{"formula": "Ga4Al2As3Bi3", "sg": "P3m1", "case": "+3.6% shear strain between [11-20] and [0001]", "xc": "DFT (r2SCAN)", "mean distance to the nearest neighbour [Å]": 2.540, "shortest distance from Bi to its first shell of neighbours [Å]": 2.655, "longest distance from Bi to its first shell of neighbours [Å]": 2.747}
{"formula": "berndtite (SnS2)", "sg": "P-3m1", "case": "+3.6% shear strain between [1-100] and [11-20]", "xc": "HSE06+D3", "mean distance to the nearest neighbour [Å]": 2.531, "shortest distance from Sn to its first shell of neighbours [Å]": 2.531, "longest distance from Sn to its first shell of neighbours [Å]": 2.584}
{"formula": "CdNbO3", "sg": "R-3m", "case": "on the lattice of CuNbO3", "xc": "DFT (PBEsol)", "remark": "doubtful: a control may not isolate what it is meant to, or may not be quite as described", "mean distance to the nearest neighbour [Å]": 2.018, "mean distance from the Cd site to its 3 nearest neighbours [Å]": 2.448}
{"formula": "WV2C", "sg": "Cmcm", "case": "on the lattice of NbV2C", "xc": "DFT (r2SCAN)", "mean distance to the nearest neighbour [Å]": 2.245, "mean distance from the W site to its 15 nearest neighbours [Å]": 2.770}
{"formula": "AgInSn", "sg": "F-43m", "case": "on the lattice of CuInSn", "xc": "DFT (r2SCAN)", "mean distance to the nearest neighbour [Å]": 2.751, "mean distance from the Ag site to its 8 nearest neighbours [Å]": 2.751}
{"formula": "Cd3Hg2ZnTe6", "sg": "Cm", "case": "+3% biaxial strain in the (001) plane, other dimensions held", "xc": "DFT (r2SCAN)", "mean distance to the nearest neighbour [Å]": 2.825, "shortest distance from Zn to its first shell of neighbours [Å]": 2.708, "longest distance from Zn to its first shell of neighbours [Å]": 2.785}
{"formula": "BaLi2Ga", "sg": "R-3m", "case": "on the lattice of BaCu2Ga", "xc": "DFT (r2SCAN)", "mean distance to the nearest neighbour [Å]": 2.704, "mean distance from the Li site to its 6 nearest neighbours [Å]": 2.571}
{"formula": "LaInCdTeSe2", "sg": "Pm", "case": "on the lattice of LaInZnTeSe2", "xc": "DFT (r2SCAN)", "mean distance to the nearest neighbour [Å]": 2.863, "mean distance from the Cd site to its 4 nearest neighbours [Å]": 2.766}
{"formula": "Co8Fe4AlSi3", "sg": "Pm-3m", "case": "+3% biaxial strain in the (001) plane, other dimensions held", "xc": "DFT (PBEsol)", "mean distance to the nearest neighbour [Å]": 2.440, "shortest distance from Fe to its first shell of neighbours [Å]": 2.422, "longest distance from Fe to its first shell of neighbours [Å]": 2.475}
{"formula": "Zr3MnPd4", "sg": "P4/mmm", "case": "on the lattice of Ti3MnPd4", "xc": "DFT (PBEsol)", "mean distance to the nearest neighbour [Å]": 2.644, "mean distance from the Zr site to its first shell of neighbours [Å]": 2.784}
{"formula": "TaWMo4CuIr", "sg": "Pmm2", "case": "+3% biaxial strain in the (010) plane, other dimensions held", "xc": "DFT (r2SCAN)", "mean distance to the nearest neighbour [Å]": 2.573, "shortest distance from Cu to its first shell of neighbours [Å]": 2.775, "longest distance from Cu to its first shell of neighbours [Å]": 2.891}
{"formula": "Rh4NiCu", "sg": "P3m1", "case": "-2.4% uniaxial strain along [0001], other dimensions held", "xc": "DFT (PBEsol)", "mean distance to the nearest neighbour [Å]": 2.548, "shortest distance from Ni to its first shell of neighbours [Å]": 2.502, "longest distance from Ni to its first shell of neighbours [Å]": 2.651}
{"formula": "In2TeS", "sg": "Ima2", "case": "+2.4% biaxial strain in the (001) plane, other dimensions held", "xc": "DFT (r2SCAN)", "mean distance to the nearest neighbour [Å]": 2.820, "shortest distance from In to its first shell of neighbours [Å]": 2.514, "longest distance from In to its first shell of neighbours [Å]": 4.368}
{"formula": "N", "sg": "R-3c", "case": "+2.4% shear strain between [1-100] and [11-20]", "xc": "rev-vdW-DF2", "mean distance to the nearest neighbour [Å]": 1.111, "shortest distance from N to its first shell of neighbours [Å]": 1.111, "longest distance from N to its first shell of neighbours [Å]": 1.111}
{"formula": "Bi5SbS4Te5", "sg": "P3m1", "case": "+2% biaxial strain in the (0001) plane, other dimensions held", "xc": "HSE06+D3", "mean distance to the nearest neighbour [Å]": 2.936, "shortest distance from Te to its first shell of neighbours [Å]": 2.977, "longest distance from Te to its first shell of neighbours [Å]": 3.255}
{"formula": "Al4BAs5", "sg": "I-4m2", "case": "on the lattice of Al4BP5", "xc": "hybrid DFT (HSE06)", "mean distance to the nearest neighbour [Å]": 2.273, "mean distance from the As site to its 4 nearest neighbours [Å]": 2.296}